Within r²SCAN with the gap of HSE06, with independent particles, the magnesium beryllium tin phosphide MgBeSn₂P₄ (I4̄) is found to have a largest principal refractive index at 1550 nm of 3.03.
Within r²SCAN with the gap of HSE06, with independent particles, Cu₂MgGeSe₄ (I4̄) is found to have a largest principal refractive index at 1550 nm of 2.99.
Within r²SCAN with the gap of HSE06, with independent particles, AlSiTe (R-3m) is found to have a largest principal refractive index at 1550 nm of 2.94.
Within r²SCAN+rVV10 with the gap of HSE06, with independent particles, chalcopyrite zinc silicon arsenide is found to have a largest principal refractive index at 1550 nm of 3.29.
Mg2In2S5 (P-3m1) was studied in r²SCAN+rVV10 with the gap of HSE06, with independent particles, where its largest principal refractive index at 1550 nm equals 2.46.
normal spinel magnesium indium sulfide was studied in r²SCAN+rVV10 with the gap of HSE06, with independent particles, where its largest principal refractive index at 1550 nm equals 2.38.
Within r²SCAN+rVV10 with the gap of HSE06, with independent particles, MgCd3S4 (P-43m) is found to have a largest principal refractive index at 1550 nm of 2.22.
CdAlSbTe (R3m) was studied in r²SCAN with the gap of HSE06, with independent particles, where its largest principal refractive index at 1550 nm equals 3.04.